Calculated properties

Calculations on MgFe2PdO6 in R3 (at 300 K) with r2SCAN+U yield a phonon thermal conductivity (κ_ph) of 14 W/mK, an isotopically pure κ_ph of 14 W/mK, a lattice thermal conductivity including grain-boundary scattering (100 nm grains) of 7.5 W/mK, a phononic thermal diffusivity of 4.6 mm²/s, a ρc_v of 3.02 MJ/(m³ K) and a heat-capacity-weighted anharmonic linewidth-to-frequency ratio in percent of 1.3.
Calculations on Ag2In2STe3 in C2 (at 300 K) with r2SCAN+rVV10 yield a phonon thermal conductivity (κ_ph) of 0.83 W/mK, an isotopically pure κ_ph of 0.84 W/mK, a lattice thermal conductivity including grain-boundary scattering (100 nm grains) of 0.59 W/mK, a phononic thermal diffusivity of 0.64 mm²/s, a ρc_v of 1.30 MJ/(m³ K) and a heat-capacity-weighted anharmonic linewidth-to-frequency ratio in percent of 5.7.
With r2SCAN, we obtain for B3CaGaO7 in Cmme (at 300 K) a phonon thermal conductivity (κ_ph) of 8.1 W/mK, an isotopically pure κ_ph of 8.2 W/mK, a lattice thermal conductivity including grain-boundary scattering (100 nm grains) of 5.9 W/mK, a phononic thermal diffusivity of 3.0 mm²/s, a ρc_v of 2.70 MJ/(m³ K) and a heat-capacity-weighted anharmonic linewidth-to-frequency ratio in percent of 1.8.
With r2SCAN, we obtain for BaZnOSe in P3m1 (at 300 K) an a-axis phonon thermal conductivity κ_ph of 3.5 W/mK, a κ_lat (b axis) of 3.5 W/mK and a κ_L along c of 2.8 W/mK.
Calculations on BaCr2O14P4 in P-1 (at 300 K) with r2SCAN+U yield a phonon thermal conductivity (κ_ph) of 4.3 W/mK, an isotopically pure κ_ph of 4.3 W/mK, a lattice thermal conductivity including grain-boundary scattering (100 nm grains) of 3.2 W/mK, a phononic thermal diffusivity of 2.2 mm²/s, a ρc_v of 2.00 MJ/(m³ K) and a heat-capacity-weighted anharmonic linewidth-to-frequency ratio in percent of 1.1.
With r2SCAN+U, we obtain for double perovskite Ba2MoNiO6 in Fm-3m (at 300 K) a phonon thermal conductivity (κ_ph) of 6.6 W/mK, an isotopically pure κ_ph of 6.7 W/mK, a lattice thermal conductivity including grain-boundary scattering (100 nm grains) of 4.5 W/mK, a phononic thermal diffusivity of 2.6 mm²/s, a ρc_v of 2.55 MJ/(m³ K) and a heat-capacity-weighted anharmonic linewidth-to-frequency ratio in percent of 1.5.
With r2SCAN, we obtain for CuGaO4Rh in P4_122 (at 600 K) an a-axis phonon thermal conductivity κ_ph of 2.7 W/mK, a κ_lat (b axis) of 2.7 W/mK and a κ_L along c of 2.5 W/mK.
With r2SCAN, we obtain for type-I clathrate Si in Pm-3n (at 600 K) a phonon thermal conductivity (κ_ph) of 27 W/mK, an isotopically pure κ_ph of 27 W/mK, a lattice thermal conductivity including grain-boundary scattering (100 nm grains) of 7.6 W/mK, a phononic thermal diffusivity of 16 mm²/s, a ρc_v of 1.70 MJ/(m³ K) and a heat-capacity-weighted anharmonic linewidth-to-frequency ratio in percent of 0.70.
With r2SCAN, we obtain for AlAs2KO7 in P-1 (at 600 K) an a-axis phonon thermal conductivity κ_ph of 1.4 W/mK, a κ_lat (b axis) of 1.6 W/mK and a κ_L along c of 1.4 W/mK.
With r2SCAN, we obtain for defect stannite zinc gallium selenide (at 300 K) an a-axis phonon thermal conductivity κ_ph of 9.9 W/mK, a κ_lat (b axis) of 9.9 W/mK and a κ_L along c of 8.4 W/mK.
With r2SCAN+U, we obtain for CoMgO6Te in P-31c (at 600 K) an a-axis phonon thermal conductivity κ_ph of 4.5 W/mK, a κ_lat (b axis) of 4.5 W/mK and a κ_L along c of 2.5 W/mK.
With r2SCAN+U, we obtain for rhombohedral FeF3 in R-3c (at 600 K) a phonon thermal conductivity (κ_ph) of 3.3 W/mK, an isotopically pure κ_ph of 3.3 W/mK, a lattice thermal conductivity including grain-boundary scattering (100 nm grains) of 3.0 W/mK, a phononic thermal diffusivity of 1.1 mm²/s, a ρc_v of 3.07 MJ/(m³ K) and a heat-capacity-weighted anharmonic linewidth-to-frequency ratio in percent of 6.4.
With r2SCAN, we obtain for monoclinic scandium oxyfluoride in P2_1/c (at 300 K) an a-axis phonon thermal conductivity κ_ph of 6.5 W/mK, a κ_lat (b axis) of 8.2 W/mK and a κ_L along c of 9.2 W/mK.
With r2SCAN, we obtain for K2PdS2 in Immm (at 300 K) a phonon thermal conductivity (κ_ph) of 3.6 W/mK, an isotopically pure κ_ph of 3.7 W/mK, a lattice thermal conductivity including grain-boundary scattering (100 nm grains) of 2.9 W/mK, a phononic thermal diffusivity of 2.3 mm²/s, a ρc_v of 1.61 MJ/(m³ K) and a heat-capacity-weighted anharmonic linewidth-to-frequency ratio in percent of 2.0.
With r2SCAN+U, we obtain for MnO3Zn2 in Cc (at 300 K) an a-axis phonon thermal conductivity κ_ph of 26 W/mK, a κ_lat (b axis) of 26 W/mK and a κ_L along c of 27 W/mK.
Calculations on AlInMgTe4 in I-4 (at 300 K) with r2SCAN+rVV10 yield a phonon thermal conductivity (κ_ph) of 3.5 W/mK, an isotopically pure κ_ph of 3.5 W/mK, a lattice thermal conductivity including grain-boundary scattering (100 nm grains) of 2.0 W/mK, a phononic thermal diffusivity of 3.0 mm²/s, a ρc_v of 1.17 MJ/(m³ K) and a heat-capacity-weighted anharmonic linewidth-to-frequency ratio in percent of 0.93.
Calculations on F2MnNiO2 in P2/c (at 300 K) with r2SCAN+U yield an a-axis phonon thermal conductivity κ_ph of 13 W/mK, a κ_lat (b axis) of 14 W/mK and a κ_L along c of 19 W/mK.
With r2SCAN, we obtain for double perovskite barium zinc tungstate (at 600 K) a phonon thermal conductivity (κ_ph) of 2.4 W/mK, an isotopically pure κ_ph of 2.4 W/mK, a lattice thermal conductivity including grain-boundary scattering (100 nm grains) of 2.2 W/mK, a phononic thermal diffusivity of 0.83 mm²/s, a ρc_v of 2.91 MJ/(m³ K) and a heat-capacity-weighted anharmonic linewidth-to-frequency ratio in percent of 5.4.
With r2SCAN+rVV10, we obtain for RhGeTe3 in R-3 (at 300 K) a phonon thermal conductivity (κ_ph) of 12 W/mK, an isotopically pure κ_ph of 12 W/mK, a lattice thermal conductivity including grain-boundary scattering (100 nm grains) of 4.6 W/mK, a phononic thermal diffusivity of 8.1 mm²/s, a ρc_v of 1.48 MJ/(m³ K) and a heat-capacity-weighted anharmonic linewidth-to-frequency ratio in percent of 0.79.
Calculations on BiNSr2Zn in P2_1/m (at 300 K) with r2SCAN+rVV10 yield a phonon thermal conductivity (κ_ph) of 2.2 W/mK, an isotopically pure κ_ph of 2.2 W/mK, a lattice thermal conductivity including grain-boundary scattering (100 nm grains) of 1.5 W/mK, a phononic thermal diffusivity of 1.4 mm²/s, a ρc_v of 1.51 MJ/(m³ K) and a heat-capacity-weighted anharmonic linewidth-to-frequency ratio in percent of 2.6.
Calculations on AlB2InO6 in R-3 (at 600 K) with r2SCAN yield a phonon thermal conductivity (κ_ph) of 8.8 W/mK, an isotopically pure κ_ph of 9.0 W/mK, a lattice thermal conductivity including grain-boundary scattering (100 nm grains) of 6.3 W/mK, a phononic thermal diffusivity of 2.3 mm²/s, a ρc_v of 3.78 MJ/(m³ K) and a heat-capacity-weighted anharmonic linewidth-to-frequency ratio in percent of 1.8.
Calculations on KSbO3 (potassium metaantimonate) in Fd-3m (at 300 K) with r2SCAN yield a phonon thermal conductivity (κ_ph) of 3.3 W/mK, an isotopically pure κ_ph of 3.3 W/mK, a lattice thermal conductivity including grain-boundary scattering (100 nm grains) of 2.9 W/mK, a phononic thermal diffusivity of 1.5 mm²/s, a ρc_v of 2.23 MJ/(m³ K) and a heat-capacity-weighted anharmonic linewidth-to-frequency ratio in percent of 2.9.
With r2SCAN+rVV10, we obtain for La3MgAlSe7 in P63 (at 300 K) a phonon thermal conductivity (κ_ph) of 1.5 W/mK, an isotopically pure κ_ph of 1.5 W/mK, a lattice thermal conductivity including grain-boundary scattering (100 nm grains) of 1.1 W/mK, a phononic thermal diffusivity of 0.97 mm²/s, a ρc_v of 1.52 MJ/(m³ K) and a heat-capacity-weighted anharmonic linewidth-to-frequency ratio in percent of 1.8.
With r2SCAN+U, we obtain for FeTi2O5 (iron dititanate) in C2/c (at 300 K) a phonon thermal conductivity (κ_ph) of 6.0 W/mK, an isotopically pure κ_ph of 6.1 W/mK, a lattice thermal conductivity including grain-boundary scattering (100 nm grains) of 4.5 W/mK, a phononic thermal diffusivity of 2.1 mm²/s, a ρc_v of 2.92 MJ/(m³ K) and a heat-capacity-weighted anharmonic linewidth-to-frequency ratio in percent of 3.0.
With r2SCAN+U, we obtain for F6NiZn in R-3 (at 600 K) a phonon thermal conductivity (κ_ph) of 3.1 W/mK, an isotopically pure κ_ph of 3.2 W/mK, a lattice thermal conductivity including grain-boundary scattering (100 nm grains) of 2.7 W/mK, a phononic thermal diffusivity of 0.89 mm²/s, a ρc_v of 3.52 MJ/(m³ K) and a heat-capacity-weighted anharmonic linewidth-to-frequency ratio in percent of 5.8.
With r2SCAN+U, we obtain for Ba2Fe3O8Y in P4/mmm (at 300 K) a phonon thermal conductivity (κ_ph) of 4.5 W/mK, an isotopically pure κ_ph of 4.5 W/mK, a lattice thermal conductivity including grain-boundary scattering (100 nm grains) of 3.3 W/mK, a phononic thermal diffusivity of 1.7 mm²/s, a ρc_v of 2.62 MJ/(m³ K) and a heat-capacity-weighted anharmonic linewidth-to-frequency ratio in percent of 3.3.
Calculations on norbergite-type BFe3O6 (at 300 K) with r2SCAN+U yield an a-axis phonon thermal conductivity κ_ph of 6.1 W/mK, a κ_lat (b axis) of 7.4 W/mK and a κ_L along c of 7.3 W/mK.
With r2SCAN, we obtain for Mg2O5Te in C2/c (at 600 K) an a-axis phonon thermal conductivity κ_ph of 4.6 W/mK, a κ_lat (b axis) of 4.3 W/mK and a κ_L along c of 6.5 W/mK.
Calculations on GdP5 in P2_1/m (at 600 K) with r2SCAN yield a phonon thermal conductivity (κ_ph) of 3.4 W/mK, an isotopically pure κ_ph of 3.4 W/mK, a lattice thermal conductivity including grain-boundary scattering (100 nm grains) of 2.3 W/mK, a phononic thermal diffusivity of 1.8 mm²/s, a ρc_v of 1.91 MJ/(m³ K) and a heat-capacity-weighted anharmonic linewidth-to-frequency ratio in percent of 2.3.
With r2SCAN, we obtain for Gd3RuO7 in Cmc21 (at 300 K) a phonon thermal conductivity (κ_ph) of 2.2 W/mK, an isotopically pure κ_ph of 2.2 W/mK, a lattice thermal conductivity including grain-boundary scattering (100 nm grains) of 1.8 W/mK, a phononic thermal diffusivity of 0.87 mm²/s, a ρc_v of 2.52 MJ/(m³ K) and a heat-capacity-weighted anharmonic linewidth-to-frequency ratio in percent of 4.2.
With r2SCAN, we obtain for AlCr3Se8Zn2 in R-3m (at 600 K) an a-axis phonon thermal conductivity κ_ph of 5.5 W/mK, a κ_lat (b axis) of 5.5 W/mK and a κ_L along c of 5.3 W/mK.
Calculations on La3CuSiSe7 in P63 (at 600 K) with r2SCAN+rVV10 yield an a-axis phonon thermal conductivity κ_ph of 0.97 W/mK, a κ_lat (b axis) of 0.97 W/mK and a κ_L along c of 1.1 W/mK.